reaction of MoCl$_3$F$_3$ with HCl to form MoCl$_4$F$_2$ and HF in the gas phase by transition-state theory with Eckart tunneling on CCSD(T)//ωB97X-D3(BJ) (remark: the same calculation in ωB97M-V missed its lab check on rates; its basis overbinds saddles with such heavy atoms, so the barrier is probably too low) -> log₁₀ of the rate coefficient in cm³ molecule⁻¹ s⁻¹ at 100 °C in the high-pressure limit -25.2, log₁₀ of the rate coefficient in cm³ molecule⁻¹ s⁻¹ at 200 °C in the high-pressure limit -22.8, log₁₀ of the rate coefficient in cm³ molecule⁻¹ s⁻¹ at 300 °C in the high-pressure limit -21.1, log₁₀ of the rate coefficient in cm³ molecule⁻¹ s⁻¹ at 400 °C in the high-pressure limit -20.0
gas-phase reaction Ti(N(CH3)2)4 + SiH3NHSiH3 → Ti(N(SiH3)2)(N(CH3)2)3 + HN(CH3)2, second reactant: a molecular model of an imide bridge; surface modeled: silicon nitride by transition-state theory with Eckart tunneling on PW6B95-D3(BJ)//ωB97X-D3(BJ) (remark: not checked against measurements; one step's saddle wasn't found in DFT) -> log₁₀ of the rate coefficient in cm³ molecule⁻¹ s⁻¹ at 100 °C in the high-pressure limit -21.3, log₁₀ of the rate coefficient in cm³ molecule⁻¹ s⁻¹ at 200 °C in the high-pressure limit -20.2, log₁₀ of the rate coefficient in cm³ molecule⁻¹ s⁻¹ at 300 °C in the high-pressure limit -19.4, log₁₀ of the rate coefficient in cm³ molecule⁻¹ s⁻¹ at 400 °C in the high-pressure limit -18.8
protonolysis reaction Al(CH3)3 + (CH3)2NNH2 → Al(CH3N(CH3)NH)(CH3)2 + CH4 in the gas phase by transition-state theory with Eckart tunneling on ωB97M-V//ωB97X-D3(BJ) (remark: this method missed its lab check on rates) -> log₁₀ of the rate coefficient in cm³ molecule⁻¹ s⁻¹ at 100 °C in the high-pressure limit -16.9, log₁₀ of the rate coefficient in cm³ molecule⁻¹ s⁻¹ at 200 °C in the high-pressure limit -16.6, log₁₀ of the rate coefficient in cm³ molecule⁻¹ s⁻¹ at 300 °C in the high-pressure limit -16.3, log₁₀ of the rate coefficient in cm³ molecule⁻¹ s⁻¹ at 400 °C in the high-pressure limit -16.0
gas-phase reaction Hf(CH3O)(MeCp)2(CH3) + B(OH)(OSiH3)2 → Hf(OB(OSiH3)2)(CH3O)(MeCp)2 + CH4, second reactant: a molecular model of boron's hydroxyl; surface modeled: silica by transition-state theory with Eckart tunneling on r2SCAN-D4//ωB97X-D3(BJ) (remark: not checked against measurements; another of the model's groups binds in the highest saddle, which may lie too low) -> log₁₀ of the rate coefficient in cm³ molecule⁻¹ s⁻¹ at 100 °C in the high-pressure limit -20.0, log₁₀ of the rate coefficient in cm³ molecule⁻¹ s⁻¹ at 200 °C in the high-pressure limit -19.7, log₁₀ of the rate coefficient in cm³ molecule⁻¹ s⁻¹ at 300 °C in the high-pressure limit -19.4, log₁₀ of the rate coefficient in cm³ molecule⁻¹ s⁻¹ at 400 °C in the high-pressure limit -19.2
the gas-phase abstraction SiH(N(CH3)2)3 + O → SiH(N(CH2)(CH3))(N(CH3)2)2 + OH by transition-state theory with Eckart tunneling on PW6B95-D3(BJ)//ωB97X-D3(BJ) (remark: overstated, as the saddle lies below the reactants) -> log₁₀ of the rate coefficient in cm³ molecule⁻¹ s⁻¹ at 100 °C in the high-pressure limit -9.5, log₁₀ of the rate coefficient in cm³ molecule⁻¹ s⁻¹ at 200 °C in the high-pressure limit -9.8, log₁₀ of the rate coefficient in cm³ molecule⁻¹ s⁻¹ at 300 °C in the high-pressure limit -10.1, log₁₀ of the rate coefficient in cm³ molecule⁻¹ s⁻¹ at 400 °C in the high-pressure limit -10.2
gas-phase Rh(C$_2$H$_4$)(acac) + CH$_4$ oxidative addition yielding RhH(C$_2$H$_4$)(acac)(CH$_3$), acac: acetylacetonate by transition-state theory with Eckart tunneling on r2SCAN-D4//ωB97X-D3(BJ) (remark: the same calculation in ωB97M-V missed its lab check on rates; overstated, as the saddle lies below the reactants; may be far slower at low pressure) -> log₁₀ of the rate coefficient in cm³ molecule⁻¹ s⁻¹ at 100 °C in the high-pressure limit -9.5, log₁₀ of the rate coefficient in cm³ molecule⁻¹ s⁻¹ at 200 °C in the high-pressure limit -10.0, log₁₀ of the rate coefficient in cm³ molecule⁻¹ s⁻¹ at 300 °C in the high-pressure limit -10.5, log₁₀ of the rate coefficient in cm³ molecule⁻¹ s⁻¹ at 400 °C in the high-pressure limit -10.8
the gas-phase oxidative addition PtCl2(CO) + SiHCl3 → PtH(SiCl3)Cl2(CO) by transition-state theory with Eckart tunneling on ωB97M-V//ωB97X-D3(BJ) (remark: this method missed its lab check on rates; overstated, as the saddle lies below the reactants; may be far slower at low pressure; another path may be far faster) -> log₁₀ of the rate coefficient in cm³ molecule⁻¹ s⁻¹ at 100 °C in the high-pressure limit -11.2, log₁₀ of the rate coefficient in cm³ molecule⁻¹ s⁻¹ at 200 °C in the high-pressure limit -12.1, log₁₀ of the rate coefficient in cm³ molecule⁻¹ s⁻¹ at 300 °C in the high-pressure limit -12.7, log₁₀ of the rate coefficient in cm³ molecule⁻¹ s⁻¹ at 400 °C in the high-pressure limit -13.1
metathesis reaction SnHCl + SiH$_4$ → SnH$_2$ + SiH$_3$Cl in the gas phase by transition-state theory with Eckart tunneling on PBE0-D3(BJ)//ωB97X-D3(BJ) (remark: not checked against measurements) -> log₁₀ of the rate coefficient in cm³ molecule⁻¹ s⁻¹ at 100 °C in the high-pressure limit -21.2, log₁₀ of the rate coefficient in cm³ molecule⁻¹ s⁻¹ at 200 °C in the high-pressure limit -19.5, log₁₀ of the rate coefficient in cm³ molecule⁻¹ s⁻¹ at 300 °C in the high-pressure limit -18.3, log₁₀ of the rate coefficient in cm³ molecule⁻¹ s⁻¹ at 400 °C in the high-pressure limit -17.4
gas-phase silylation reaction HfCl$_4$ + Si$_2$Cl$_6$ → Hf(SiCl$_3$)Cl$_3$ + SiCl$_4$ by transition-state theory with Eckart tunneling on PBE0-D3(BJ)//ωB97X-D3(BJ) (remark: not checked against measurements) -> log₁₀ of the rate coefficient in cm³ molecule⁻¹ s⁻¹ at 100 °C in the high-pressure limit -40.4, log₁₀ of the rate coefficient in cm³ molecule⁻¹ s⁻¹ at 200 °C in the high-pressure limit -35.1, log₁₀ of the rate coefficient in cm³ molecule⁻¹ s⁻¹ at 300 °C in the high-pressure limit -31.6, log₁₀ of the rate coefficient in cm³ molecule⁻¹ s⁻¹ at 400 °C in the high-pressure limit -29.1
gas-phase ligand exchange Ru(acac)2(CO)2 + SiH2I2 → Ru(acac)I(CO)2 + SiH2IOC(CH3)(CHC(CH3)(O)), acac: acetylacetonate by transition-state theory with Eckart tunneling on ωB97M-V//ωB97X-D3(BJ) (ωB97X-V for some structures) (remark: not checked against measurements) -> log₁₀ of the rate coefficient in cm³ molecule⁻¹ s⁻¹ at 100 °C in the high-pressure limit -24.6, log₁₀ of the rate coefficient in cm³ molecule⁻¹ s⁻¹ at 200 °C in the high-pressure limit -22.8, log₁₀ of the rate coefficient in cm³ molecule⁻¹ s⁻¹ at 300 °C in the high-pressure limit -21.6, log₁₀ of the rate coefficient in cm³ molecule⁻¹ s⁻¹ at 400 °C in the high-pressure limit -20.8
metathesis reaction InF$_3$ + SiH$_2$Cl$_2$ → InHF$_2$ + SiHCl$_2$F in the gas phase by transition-state theory with Eckart tunneling on r2SCAN-D4//ωB97X-D3(BJ) (remark: not checked against measurements; overstated, as the saddle lies below the reactants) -> log₁₀ of the rate coefficient in cm³ molecule⁻¹ s⁻¹ at 100 °C in the high-pressure limit -12.5, log₁₀ of the rate coefficient in cm³ molecule⁻¹ s⁻¹ at 200 °C in the high-pressure limit -12.9, log₁₀ of the rate coefficient in cm³ molecule⁻¹ s⁻¹ at 300 °C in the high-pressure limit -13.2, log₁₀ of the rate coefficient in cm³ molecule⁻¹ s⁻¹ at 400 °C in the high-pressure limit -13.4
gas-phase abstraction Ir(EtCp)(CO)2 + NH$_2$ → Ir(cyclo[C(CHCH$_3$)CHCHCHCH])(CO)$_2$ + NH$_3$ by transition-state theory with Eckart tunneling on ωB97M-V//ωB97X-D3(BJ) (remark: not checked against measurements) -> log₁₀ of the rate coefficient in cm³ molecule⁻¹ s⁻¹ at 100 °C in the high-pressure limit -16.0, log₁₀ of the rate coefficient in cm³ molecule⁻¹ s⁻¹ at 200 °C in the high-pressure limit -15.5, log₁₀ of the rate coefficient in cm³ molecule⁻¹ s⁻¹ at 300 °C in the high-pressure limit -15.1, log₁₀ of the rate coefficient in cm³ molecule⁻¹ s⁻¹ at 400 °C in the high-pressure limit -14.8
the gas-phase abstraction In(CH3)3 + O → In(CH2)(CH3)2 + OH by transition-state theory with Eckart tunneling on PW6B95-D3(BJ)//ωB97X-D3(BJ) (remark: in ωB97M-V at 300 °C it's limited by collisions, so only an upper bound; overstated, as the saddle lies below the reactants; the pair may be trapped as a complex) -> log₁₀ of the rate coefficient in cm³ molecule⁻¹ s⁻¹ at 100 °C in the high-pressure limit -9.2, log₁₀ of the rate coefficient in cm³ molecule⁻¹ s⁻¹ at 200 °C in the high-pressure limit -9.2, log₁₀ of the rate coefficient in cm³ molecule⁻¹ s⁻¹ at 300 °C in the high-pressure limit -9.1, log₁₀ of the rate coefficient in cm³ molecule⁻¹ s⁻¹ at 400 °C in the high-pressure limit -9.1
the gas-phase protolysis Al(CH3)ClF + HF → AlClF2 + CH4 by transition-state theory with Eckart tunneling on PBE0-D3(BJ)//ωB97X-D3(BJ) (remark: the same calculation in ωB97M-V missed its lab check on rates; overstated, as the saddle lies below the reactants) -> log₁₀ of the rate coefficient in cm³ molecule⁻¹ s⁻¹ at 100 °C in the high-pressure limit -10.4, log₁₀ of the rate coefficient in cm³ molecule⁻¹ s⁻¹ at 200 °C in the high-pressure limit -10.9, log₁₀ of the rate coefficient in cm³ molecule⁻¹ s⁻¹ at 300 °C in the high-pressure limit -11.3, log₁₀ of the rate coefficient in cm³ molecule⁻¹ s⁻¹ at 400 °C in the high-pressure limit -11.5
the gas-phase protolysis MoO2(CH3O)Br + CH3OH → MoO2(CH3O)2 + HBr by transition-state theory with Eckart tunneling on r2SCAN-D4//ωB97X-D3(BJ) (remark: the same calculation in ωB97M-V missed its lab check on rates) -> log₁₀ of the rate coefficient in cm³ molecule⁻¹ s⁻¹ at 100 °C in the high-pressure limit -17.1, log₁₀ of the rate coefficient in cm³ molecule⁻¹ s⁻¹ at 200 °C in the high-pressure limit -16.6, log₁₀ of the rate coefficient in cm³ molecule⁻¹ s⁻¹ at 300 °C in the high-pressure limit -16.3, log₁₀ of the rate coefficient in cm³ molecule⁻¹ s⁻¹ at 400 °C in the high-pressure limit -16.0
metathesis reaction NbF$_5$ + SiCl(CH$_3$)$_3$ → NbClF$_4$ + SiF(CH$_3$)$_3$ in the gas phase by transition-state theory with Eckart tunneling on r2SCAN-D4//ωB97X-D3(BJ) (remark: not checked against measurements) -> log₁₀ of the rate coefficient in cm³ molecule⁻¹ s⁻¹ at 100 °C in the high-pressure limit -20.9, log₁₀ of the rate coefficient in cm³ molecule⁻¹ s⁻¹ at 200 °C in the high-pressure limit -19.6, log₁₀ of the rate coefficient in cm³ molecule⁻¹ s⁻¹ at 300 °C in the high-pressure limit -18.7, log₁₀ of the rate coefficient in cm³ molecule⁻¹ s⁻¹ at 400 °C in the high-pressure limit -18.0
gas-phase protolytic ligand exchange between HfCl$_4$ and CH$_3$C(O)OH forming Hf(CH$_3$C(O)O)Cl$_3$ and HCl by transition-state theory with Eckart tunneling on PBE0-D3(BJ)//ωB97X-D3(BJ) (remark: the same calculation in ωB97M-V missed its lab check on rates; overstated, as the saddle lies below the reactants) -> log₁₀ of the rate coefficient in cm³ molecule⁻¹ s⁻¹ at 100 °C in the high-pressure limit -13.8, log₁₀ of the rate coefficient in cm³ molecule⁻¹ s⁻¹ at 200 °C in the high-pressure limit -13.9, log₁₀ of the rate coefficient in cm³ molecule⁻¹ s⁻¹ at 300 °C in the high-pressure limit -14.0, log₁₀ of the rate coefficient in cm³ molecule⁻¹ s⁻¹ at 400 °C in the high-pressure limit -14.0
bimolecular gas-phase abstraction step NH$_2$ + SiCl(CH$_3$)$_3$ → NH$_3$ + SiCl(CH$_2$)(CH$_3$)$_2$ by transition-state theory with Eckart tunneling on PW6B95-D3(BJ)//ωB97X-D3(BJ) -> log₁₀ of the rate coefficient in cm³ molecule⁻¹ s⁻¹ at 100 °C in the high-pressure limit -15.8, log₁₀ of the rate coefficient in cm³ molecule⁻¹ s⁻¹ at 200 °C in the high-pressure limit -15.4, log₁₀ of the rate coefficient in cm³ molecule⁻¹ s⁻¹ at 300 °C in the high-pressure limit -15.0, log₁₀ of the rate coefficient in cm³ molecule⁻¹ s⁻¹ at 400 °C in the high-pressure limit -14.7
oxidative addition reaction Ir(CH$_2$CHCH$_2$)(CO)$_3$ + N$_2$H$_4$ → Ir(CH$_2$CHCH$_2$)(NH$_2$)$_2$(CO)$_3$ in the gas phase by transition-state theory with Eckart tunneling on PBE0-D3(BJ)//ωB97X-D3(BJ) (remark: the same calculation in ωB97M-V missed its lab check on rates; may be far slower at low pressure) -> log₁₀ of the rate coefficient in cm³ molecule⁻¹ s⁻¹ at 100 °C in the high-pressure limit -48.0, log₁₀ of the rate coefficient in cm³ molecule⁻¹ s⁻¹ at 200 °C in the high-pressure limit -40.6, log₁₀ of the rate coefficient in cm³ molecule⁻¹ s⁻¹ at 300 °C in the high-pressure limit -35.7, log₁₀ of the rate coefficient in cm³ molecule⁻¹ s⁻¹ at 400 °C in the high-pressure limit -32.2
the gas-phase protolysis Ta(OH)3Cl2 + H2O → Ta(OH)4Cl + HCl by transition-state theory with Eckart tunneling on CCSD(T)//ωB97X-D3(BJ) (remark: the same calculation in ωB97M-V missed its lab check on rates; its basis overbinds saddles with such heavy atoms, so the barrier is probably too low) -> log₁₀ of the rate coefficient in cm³ molecule⁻¹ s⁻¹ at 100 °C in the high-pressure limit -14.8, log₁₀ of the rate coefficient in cm³ molecule⁻¹ s⁻¹ at 200 °C in the high-pressure limit -14.5, log₁₀ of the rate coefficient in cm³ molecule⁻¹ s⁻¹ at 300 °C in the high-pressure limit -14.3, log₁₀ of the rate coefficient in cm³ molecule⁻¹ s⁻¹ at 400 °C in the high-pressure limit -14.1
gas-phase reaction RuF5 + CH3OH → Ru(CH3O)F4 + HF by transition-state theory with Eckart tunneling on ωB97M-V//ωB97X-D3(BJ) (remark: this method missed its lab check on rates; in ωB97M-V at 300 °C it's limited by collisions, so only an upper bound; overstated, as the saddle lies below the reactants) -> log₁₀ of the rate coefficient in cm³ molecule⁻¹ s⁻¹ at 100 °C in the high-pressure limit -9.4, log₁₀ of the rate coefficient in cm³ molecule⁻¹ s⁻¹ at 200 °C in the high-pressure limit -9.3, log₁₀ of the rate coefficient in cm³ molecule⁻¹ s⁻¹ at 300 °C in the high-pressure limit -9.3, log₁₀ of the rate coefficient in cm³ molecule⁻¹ s⁻¹ at 400 °C in the high-pressure limit -9.3
reaction of SiCl$_3$OCH$_3$ with CH$_3$OH to form SiCl$_2$(OCH$_3$)$_2$ and HCl in the gas phase by transition-state theory with Eckart tunneling on PBE0-D3(BJ)//ωB97X-D3(BJ) (remark: the same calculation in ωB97M-V missed its lab check on rates) -> log₁₀ of the rate coefficient in cm³ molecule⁻¹ s⁻¹ at 100 °C in the high-pressure limit -23.5, log₁₀ of the rate coefficient in cm³ molecule⁻¹ s⁻¹ at 200 °C in the high-pressure limit -21.7, log₁₀ of the rate coefficient in cm³ molecule⁻¹ s⁻¹ at 300 °C in the high-pressure limit -20.6, log₁₀ of the rate coefficient in cm³ molecule⁻¹ s⁻¹ at 400 °C in the high-pressure limit -19.7
gas-phase silylation reaction MoBr$_4$ + SiHCl$_3$ → Mo(SiCl$_3$)Br$_3$ + HBr by transition-state theory with Eckart tunneling on r2SCAN-D4//ωB97X-D3(BJ) (ωB97X-V for some structures) (remark: not checked against measurements) -> log₁₀ of the rate coefficient in cm³ molecule⁻¹ s⁻¹ at 100 °C in the high-pressure limit -32.4, log₁₀ of the rate coefficient in cm³ molecule⁻¹ s⁻¹ at 200 °C in the high-pressure limit -28.6, log₁₀ of the rate coefficient in cm³ molecule⁻¹ s⁻¹ at 300 °C in the high-pressure limit -26.1, log₁₀ of the rate coefficient in cm³ molecule⁻¹ s⁻¹ at 400 °C in the high-pressure limit -24.3
abstraction Al(CH$_3$CH(CH$_3$)O)(CH$_3$)$_2$ + CF$_3$ → Al(CH$_3$C(CH$_3$)O)(CH$_3$)$_2$ + CHF$_3$ in the gas phase by transition-state theory with Eckart tunneling on r2SCAN-D4//ωB97X-D3(BJ) -> log₁₀ of the rate coefficient in cm³ molecule⁻¹ s⁻¹ at 100 °C in the high-pressure limit -13.9, log₁₀ of the rate coefficient in cm³ molecule⁻¹ s⁻¹ at 200 °C in the high-pressure limit -14.2, log₁₀ of the rate coefficient in cm³ molecule⁻¹ s⁻¹ at 300 °C in the high-pressure limit -14.3, log₁₀ of the rate coefficient in cm³ molecule⁻¹ s⁻¹ at 400 °C in the high-pressure limit -14.3